Computed values

gaseous Co(CO)3(NO); PBE0-D3(BJ); energy of the triplet relative to the broken-symmetry singlet: 92.2 kJ/mol